First-principles data

## ZrTi2Ni in Cmcm, (111) surface, no spin
r²SCAN results
electron work function: 3.22 eV

## rhombohedral RuMoNb6 in R-3m, (01-15) facet
r2SCAN+rVV10 results
electron work function: 4.19 eV

## orthorhombic Zn7Sr2 in Cmcm, (001) facet
r²SCAN results
electron work function: 3.15 eV

## hexagonal Fe3MnTa2 in P63/mmc, (11-20) facet
r²SCAN results
electron work function: 4.17 eV

## orthorhombic GaPd2 in Pnma, (112) facet
r²SCAN results
electron work function: 4.62 eV

## hexagonal Au2Pd3Ba in P6/mmm, (21-31) facet
r²SCAN results
electron work function: 4.08 eV

## Fe2Ni3 in I4/mmm, (107) surface
r²SCAN results
electron work function: 4.77 eV

## hexagonal Nb3CrS6 in P6322, (0001) facet
r²SCAN results
electron work function: 4.16 eV

## Ca3Au in Pnma, (031) surface
r2SCAN+rVV10 results
electron work function: 3.02 eV

## LiYbSb in Pnma, (101) surface
r2SCAN+rVV10 results
electron work function: 3.32 eV

## tetragonal BiPd2Ca2 in P4/mbm, (201) facet
r²SCAN results
electron work function: 3.45 eV

## CsCl-type PdCa in Pm-3m, (111) facet
r²SCAN results
electron work function: 3.10 eV